DFT results

Formula	System	Functional	Remark	Quadrupole coupling C_Q of ¹⁷O [MHz]	Field-gradient asymmetry η
amorphous InGaZnO4 generated with a cooling rate of 3 K/ps	O atom (neighbours Ga at 1.81 Å (which has 4 O), Zn at 1.88 Å (4 O), In at 2.10 Å (5 O); 3.72 Å from the defect) at an O vacancy holding one H (charge -1; as H on metal; the missing O was bonded to 2 In and 1 Zn; nearest metals Zn at 1.4 Å, Ga at 1.5 Å, In at 2.4 Å, Zn at 2.9 Å and Zn at 3.5 Å)	HSE06 on r2SCAN geometries	such values missed their lab check; a learned potential made the glass; metals trap two of the electrons, and in HSE06 such forms are almost never as stable as charge +1	5.69	0.39